Calculated properties

bare ZrO2(-111) in the monoclinic phase, reaction Sn(NMe2)4 → Sn(NMe2)3* + NMe2* (dissociative adsorption), computational cell spanning 1.33 nm^2 by r2SCAN+rVV10 (remark: charges from the smooth valence density) => effective Bader charge at the TS geometry of the O atom taking part in the reaction -1.35 e, effective Bader charge at the TS geometry of the Zr atom taking part in the reaction 2.66 e, effective Bader charge at the TS geometry of the Sn atom taking part in the reaction 2.16 e, effective Bader charge at the TS geometry of the N atom taking part in the reaction -1.25 e
amorphous phase of In-Ga-Zn-O with 1:4:1 cation stoichiometry, Zn atom (neighbours O at 1.96, 1.99, 2.04 and 2.04 Å; nearest metal Ga at 2.66 Å; 2.51 Å from the defect) at interstitial H (charge +1; as a hydroxyl; nearest metals Ga at 2.3 Å, Ga at 2.4 Å, Zn at 2.5 Å, Zn at 2.6 Å and Ga at 3.1 Å) by HSE06 ΔSCF on r2SCAN geometries (remark: not checked against measurements; a learned potential made the glass; without the cell's charged background, about 0.2 eV higher per unit of positive charge) => Zn 2p binding energy relative to the average for zinc in the defect-free film 0.06 eV
amorphous InGaZnO4 quenched at 3 K/ps, O atom (bonded to 1 In, 1 Ga and 1 Zn; 2.57 Å from the defect) at an O vacancy (charge 0; the missing O was bonded to 1 In, 1 Ga and 1 Zn; nearest metals Zn at 1.5 Å, In at 1.6 Å, Ga at 2.6 Å, Ga at 3.3 Å and In at 3.7 Å) by DFT (r2SCAN) (remark: not checked against measurements; a learned potential made the glass; with the core hole its sign may differ) => initial-state O 1s core-level shift (CLS) from the mean O binding energy in the defect-free film -0.27 eV, initial-state O 1s core-level binding energy shift relative to the same atom in the defect-free structure -0.09 eV
WCl5 adsorption on NH2- and H-covered Si(100)-2×1, one NH2 and one H per dimer, all NH2 on the same side of the row, intact molecule, surface coverage 0.85 nm^-2 by HSE06-D3//r2SCAN+rVV10 (remark: not checked against measurements; the gap nearly closes, so it's sensitive to the cell and method) => adsorption energy (negative if bound) -1.87 eV
the gas-phase ligand exchange Ta(CH3)3Cl2 + SiCl(CH3)3 → Ta(CH3)2Cl3 + Si(CH3)4 by PBE0-D3(BJ)//ωB97X-D3(BJ) (remark: not checked against measurements) => enthalpy change of the reaction at 298 K -42.0 kJ mol⁻¹
polar orthorhombic (Pca21) ZrO2 with Y on 6.25% of the cation sites and Cl on 3.12% of the anion sites, stress-free, one quasi-random Zr30Y2O62Cl2 cell, uniform polarization reversal with the polar and spacer layers swapping roles by r2SCAN+rVV10 (remark: the band's highest image may be no saddle; another path to the same state is lower) => average volume per cation in the transition-state structure 37.43 Å³, calculated band gap (at the transition state) 4.71 eV
a-In-Zn-O (cation ratio In:Zn = 1:1), O atom (bonded to 1 In and 3 Zn; 3.74 Å from the defect) at an O vacancy (charge +2; the missing O was bonded to 4 In; nearest metals In at 2.2 Å, In at 2.3 Å, In at 2.4 Å, In at 2.8 Å and Zn at 3.2 Å) by DFT (r2SCAN) (remark: such values missed their lab check; a learned potential made the glass; the sign means little, as η is near 1) => ¹⁷O quadrupole coupling constant (C_Q) -3.06 MHz, quadrupole asymmetry parameter η 0.98
Zr substituting for Al at the Σ3 (112)[1-10] symmetric tilt grain boundary in CsCl-type RhAl, one solute atom per 0.87 nm² by DFT-PBEsol (remark: not checked against measurements) => ΔE_seg for the lowest-energy segregation site, bulk RhAl substitutional reference (negative = attractive) -0.60 eV
oxygen interstitial defect in amorphous In-Ga-Zn oxide of metal composition In:Ga:Zn = 1:1:2, at a site where it rests at charge 0 as a peroxide ion, with O bonded to In at 2.17 Å, Zn at 2.25 Å, In at 2.31 Å, and O bonded to Zn at 1.95 Å, In at 2.12 Å by DFT (r2SCAN) (remark: a learned potential made the glass; not checked against measurements, and a related check on crystals missed; a single hole may be bound too weakly; one site in one model) => effective two-electron correlation energy (U_eff) 0.33 eV
second transition state (TS2) of H3O⁺-assisted hydrolytic cleavage of the Si–N bond in the Si3N4 cluster model Si(OH)3–NHSi(NH2)3 in water, 3 further explicit waters, etchant at 1 mol/L, associative path; at this point: H transfer by B3LYP-D4/C-PCM => Si–N distance to the leaving group 2.034 angstrom, imaginary frequency magnitude 524 cm-1
bare Re(0001) substrate, ordered monolayer of the amine C12H27N (R-NH2 → RNH2*, R = dodecyl) by BEEF-vdW on rev-vdW-DF2 geometries (remark: not checked against measurements; a small difference, which magnifies errors) => energy change per molecule added on taking the packing density from 3.81 to 4.36 per nm² (negative if energy is released) -1.0 eV, energy change per molecule added on taking the packing density from 4.36 to 5.08 per nm² (negative if energy is released) -0.2 eV
a-In-Zn-O (cation ratio In:Zn = 5:1), In atom (bonded to 6 O at 2.11 to 2.24 Å), undefected host, quenched structure no. 7 by r2SCAN with semicore states (remark: such values missed their lab check, which had only other elements; a learned potential made the glass) => indium-115 quadrupolar coupling C_Q 132 MHz
bare NiAl(110), ordered monolayer of the sulfonic acid C18H38O3S (R-SO3H → RSO3* + ½ H2, R = octadecyl), 3.46 molecules per nm², 2 per cell by rev-vdW-DF2 => no. of gauche bonds in tails 0 per cell, average number of molecule–surface bonds 2 per molecule, mean d(O_mol–Al_surf) 1.92 angstrom
adsorbate-free Cu(111), C atom (in CH3; bonded to 3 H, and to 3 Cu of the surface; one of 2 alike) of the adsorbed product of the step AlMe2* → AlMe* + Me* (earlier: AlMe3 monomer dissociates at its bond to Me), adsorbed at a surface density of 1.14 × 10¹⁴ per cm² by PBEsol ΔSCF on r2SCAN+rVV10 geometries (remark: its lab check passed, but had no case like this; the product may have lower forms) => BE(C 1s) relative to the Fermi edge with single-line experimental calibration 283.84 eV
HfZrO4 [Pc], N on O's site next to N on O's site, polar orthorhombic phase, Hf and Zr in alternate (001) planes, charge +3, at a 3-fold site of O and a 4-fold site of O, C1 symmetry by RPBE at r2SCAN's lattice => N-N bond distance at the defect site 1.185 angstrom
gaseous Cu(allyl), name: (allyl)copper by ωB97M-V//ωB97X-D3(BJ) => proportion of Cu 4s character in the extra electron's orbital in the optimised anion structure 60 %, proportion of C 2p character in the extra electron's orbital in the optimised anion structure 16 %, proportion of Cu 3d character in the extra electron's orbital in the optimised anion structure 4 %, proportion of the added electron's orbital lying outside the occupied shells of the free atoms at the optimized anion geometry 16 %, RMS radius of the excess-electron orbital in the relaxed anion 2.7 angstrom
decomposition of SiH3Br* to SiH3* and Br* on the Sc/Si-terminated (010) surface of ScSi indexed with c < a < b by RPBE//rev-vdW-DF2 (remark: not checked against measurements) => ΔrE for separately adsorbed species -1.40 eV
antipolar orthorhombic (Pbca) HfO2 with La on 12.5% of the cation sites and compensating vacancies on 3.12% of the O sites, with the dopants filling adjacent cation planes in turn, normal to the polar phase's a axis, stress-free, Hf28La4O62 cell by DFT (LDA) (remark: not checked against measurements) => calculated band gap (counting any defect levels) 3.91 eV
ruthenium [P63/mmc, hexagonal], ordered alloy with Pd substituting for 1 of 16 Ru atoms, Ru15Pd (P-6m2), uncharged cell, stretched in the [0001] direction with all other strains free to relax by DFT (r2SCAN) (remark: run without spin, though a magnetic state lies lower at the highest stress) => lateral strain ε_lat parallel to [2-1-10] at 12.5% axial extension -2.3 %, lateral strain ε_lat parallel to [2-1-10] at 15% axial extension -2.8 %, lateral strain ε_lat parallel to [2-1-10] at 17.5% axial extension -3.2 %
gas-phase dissociation Ga(NHMe)3 → Ga(NHMe)2 + NHMe by CCSD(T)//ωB97X-D3(BJ) (remark: not checked against measurements) => energy required to break the bond at T = 0 K 3.59 eV
clean Si-Co-Si trilayer-terminated CoSi2(111), surface Si atom (bonded to 4 Co and 2 Si, and to Ti of the adsorbate; 1.4 Å below the adsorbate-free surface's top heavy atom) beside reacted TiI4 (split into I3Ti (on Co and Si) and I (on Co and Si)), adsorbed at a surface density of 0.91 × 10¹⁴ per cm² by r2SCAN ΔSCF on r2SCAN+rVV10 geometries (remark: its lab check passed, but had no case like this; other products may be lower) => BE(Si 2p3/2) relative to the Fermi edge with single-line experimental calibration 99.68 eV, Si 2p3/2 binding energy shift relative to the substrate peak 0.29 eV, initial-state part of BE(Si 2p3/2) − BE(substrate Si 2p3/2) 0.25 eV, final-state component of the Si 2p3/2 CLS (referenced to the substrate line) 0.04 eV
amorphous phase of In-Ga-Zn-O with 10:1:1 cation stoichiometry, In atom (with a share of the trapped electrons; neighbours O at 2.19, 2.23, 2.27 and 2.29 Å; nearest metal In at 3.10 Å; 3.23 Å from the defect) at interstitial H (charge -1; as a hydroxyl; nearest metals In at 2.7 Å, In at 2.8 Å, Zn at 2.9 Å, In at 3.2 Å and In at 3.3 Å) by HSE06 ΔSCF on r2SCAN geometries (remark: not checked against measurements; a learned potential made the glass; it may ionize in a larger cell; metals trap two of the electrons, and in HSE06 such forms are almost never as stable as charge +1; without the cell's charged background, about 0.2 eV higher per unit of positive charge) => In 3d binding energy relative to the average for indium in the defect-free film -0.46 eV
amorphous phase of In-Ga-Zn-O with 2:1:3 cation stoichiometry, O atom (neighbours Zn at 1.92 Å (which has 4 O), Zn at 2.01 Å (5 O), In at 2.03 Å (6 O), In at 2.54 Å (5 O)), quenched structure 4, no defects, broadening of 1 eV, energy axis shifted so the ZnO peak matches experiment by r2SCAN with a full core hole (remark: such values missed their lab check; a learned potential made the glass) => E_onset (O K-edge, σ = 0.25 Mb) 531.51 eV, normalized first moment of the O K-edge XAS spectrum over 528–548 eV 538.51 eV, O K-edge XAS peak position (1st of 2 peaks) 533.4 eV, absorption peak position E_peak at the O K edge (peak 2 of 2) 537.2 eV
(Ca, Ti)-codoped w-Al0.67Sc0.33N with Ca on 8.33% and Ti on 8.33% of cation sites, unstressed single-domain crystal, disorder represented by a single Al24Sc16Ti4Ca4N48 quasirandom cell by hybrid DFT (HSE06) (remark: not checked against measurements) => stress-form piezoelectric constant (e31) -0.63 C m⁻², stress-form piezoelectric constant (e15) -0.19 C m⁻², effective e31 of a clamped film -2.92 C m⁻²
rhombohedral barium titanate [R3m, rhombohedral], N_{i} by DFT (r2SCAN) (remark: the spin is unsure; a lower state may be missing) => number of singly occupied orbitals in the +5 charge state 0.0, number of singly occupied orbitals in the +3 charge state 0.0, number of singly occupied orbitals in the +2 charge state 1, number of singly occupied orbitals in the 0 charge state 1, number of singly occupied orbitals in the -1 charge state 0.0, N local moment for q = +2 (PAW sphere) 0.46 Bohr magnetons
NH3 adsorbed on Rh(111) precovered with 11.9 F per nm², 1.01 nm² cell by rev-vdW-DF2 => Bader charge on the adsorbate (net) 0.40 e, work-function difference between the surface with and without the adsorbate -0.54 eV, highest harmonic wavenumber of the adsorbate 3293 cm-1
nickel disilicide [Fm-3m, cubic], platinum diffusing interstitially by DFT (r2SCAN) => net atomic charge of Pt from Bader analysis, lowest-energy state -2.17 e, m_Pt, lowest-energy state 0 Bohr magnetons, relaxation volume Ω_rel of the lowest-energy state 15.9 Å³, shortest Pt–Si interatomic distance in the most stable configuration 2.44 angstrom, shortest Pt–Ni interatomic distance in the most stable configuration 2.82 angstrom
Al(CH3)F* → Al(CH3)* + F* step on Al-terminated D0₂₃-ZrAl3(110) by rev-vdW-DF2 (remark: this method missed its lab check) => intrinsic activation energy of the surface step, from the adsorbed reactant 0.44 eV
Si vacancy near the SiO2/4H-SiC(11-20) interface, 3-C, 1-O bonded site in 4H-SiC, 0.7 Å from interface 1 by DFT (r2SCAN) (remark: one site in one model; the defect moves or rebonds away from this site; includes a wider rearrangement of the stack; the same calculation in HSE06 missed its lab check) => Fermi level above the 4H-SiC VBM at which charge states +2 and +1 have equal formation energy 1.05 eV
an extra F atom in amorphous TaC, in one cell, at the most stable site, with nearby atoms Ta 2.08, Ta 2.34, Ta 2.40 Å away, without zero-point energy by PBEsol on rescaled r2SCAN geometries (remark: not checked against measurements; a site's energy may be too low, if the glass itself settled; a most stable site has a host atom moved to another place, and a lower one may have been missed; a learned potential made the glass) => solution energy per atom at the energetically most favourable site, relative to F2(g) -3.77 eV
aqueous [WF5(H2O)]⁻ ion, geometry: octahedral, multiplicity: 3 by B3LYP-D4/C-PCM with no outer waters => highest harmonic vibrational frequency 3787 cm-1
HfC [Fm-3m], La migration by the vacancy mechanism, on Hf's site, paired with a vacancy of Hf, rich limits set by the pure elements or spontaneous vacancies, ignoring other compounds by DFT (r2SCAN) (remark: this method missed its lab check; an upper bound; a lower path may be missing; diffusion in real samples may be far faster) => activation energy of diffusion with equilibrium vacancies, Hf-rich 10.80 eV, activation energy of diffusion with equilibrium vacancies, C-rich 9.36 eV